Calculated properties

Within transition-state theory on r²SCAN+rVV10, the reaction O-Mn(C5H5)* + NH3 → O-Mn(NH2)* + CpH (co-reactant's ligand exchange; following O-H* + MnCp2 → O-Mn(C5H5)* + CpH; the grafted Mn is bonded to one O and one OH of the surface) on hydroxylated α-cristobalite SiO2(101) with 4.9 single silanols per nm² (cell cross-section 1.63 nm² parallel to the surface) (remark: this method missed its lab check on barriers; the products lie above the transition state; the reference surface isn't in its lowest form) is found to have a log rate (base 10, s⁻¹ per free site) with the gas at 1 Torr as the initial state, at 200 °C of -0.7, a log rate (base 10, s⁻¹ per free site) with the gas at 1 Torr as the initial state, at 300 °C of -0.2, a log rate (base 10, s⁻¹ per free site) with the gas at 1 Torr as the initial state, at 400 °C of 0.2, a log k (base 10, s⁻¹) referenced to the adsorbed state, T = 100 °C of -3.5, a log k (base 10, s⁻¹) referenced to the adsorbed state, T = 200 °C of -0.2 and a log k (base 10, s⁻¹) referenced to the adsorbed state, T = 300 °C of 2.0.